Computed values

OFR2 predicts that ZrAl3-type Pd3In [I4/mmm] (+2% biaxial strain in the (100) plane) (remark: doubtful: the average over energy may be far from the value at the Fermi level itself, and can even change the other way) has a density of electronic states g(E) within roughly 0.2 eV on either side of the Fermi level of 0.454 states/eV per atom.
LDA gives LaCoNiAs2 [I-4m2] (-3% uniaxial strain along [001]) a density of electronic states g(E) within roughly 0.2 eV on either side of the Fermi level of 0.929 states/eV per atom, a spin polarization around the Fermi energy of -22.53 % and a largest single-site spin moment (m_max) of 0.208 μ_B.
rSCAN predicts that tetragonal PtSr2Zn [P4/mmm, tetragonal] has a density of electronic states g(E) within roughly 0.2 eV on either side of the Fermi level of 0.542 states/eV per atom and a relative energy vs. the R3m polymorph of 166.6 meV per atom.
LAK predicts that tetragonal Hg2Sn2Sr [I4/mmm, tetragonal] has a density of electronic states g(E) within roughly 0.2 eV on either side of the Fermi level of 0.248 states/eV per atom.
PBEsol gives SnCGeSi5 [Pmm2] (+2.25% shear strain between [001] and [010]) a density of electronic states g(E) within roughly 0.2 eV on either side of the Fermi level of 0.088 states/eV per atom, an energy difference ΔE with respect to the unstrained lattice of 1.919 meV per atom and a shear component of the stress tensor of 1.447 GPa.
r²SCAN predicts that tetragonal RuTi2Zn [P4/mmm, tetragonal] (-1% [001] uniaxial strain) has a density of electronic states g(E) within roughly 0.2 eV on either side of the Fermi level of 0.394 states/eV per atom, an avg. Fermi velocity v_F of 3.397 10⁵ m/s, an energy difference ΔE with respect to the unstrained lattice of 0.582 meV per atom and a stress along the uniaxial loading direction (positive for tension) of -1.339 GPa.
BEEF-vdW predicts that hexagonal GeNi3Pd3Si2 [P-6, hexagonal] has a density of electronic states g(E) within roughly 0.2 eV on either side of the Fermi level of 0.279 states/eV per atom.
HSE06 predicts that orthorhombic NiRh2 [Immm, orthorhombic] (fixed IrRh2 cell) has a density of electronic states g(E) within roughly 0.2 eV on either side of the Fermi level of 0.602 states/eV per atom, a spin polarization around the Fermi energy of -59.71 % and a largest single-site spin moment (m_max) of 1.301 μ_B.
PBEsol gives cubic AlPd2V [Fm-3m, cubic] (remark: not the ground state) a density of electronic states g(E) within roughly 0.2 eV on either side of the Fermi level of 1.212 states/eV per atom, an avg. Fermi velocity v_F of 2.241 10⁵ m/s, a spin polarization around the Fermi energy of 50.50 %, a C11 of 172.5 GPa, a C12 of 179.3 GPa and a C44 of 93.30 GPa.
HSE06 gives orthorhombic Si2V [Cmcm, orthorhombic] (fixed TiSi2 cell) a density of electronic states g(E) within roughly 0.2 eV on either side of the Fermi level of 0.304 states/eV per atom.
BEEF-vdW predicts that AuNiO2 [R-3m] has a density of electronic states g(E) within roughly 0.2 eV on either side of the Fermi level of 0.496 states/eV per atom, an avg. Fermi velocity v_F of 2.539 10⁵ m/s, a spin polarization around the Fermi energy of 89.07 % and a largest single-site spin moment (m_max) of 0.885 μ_B.
WC gives tetragonal AsLaPt [I41md, tetragonal] a density of electronic states g(E) within roughly 0.2 eV on either side of the Fermi level of 0.494 states/eV per atom.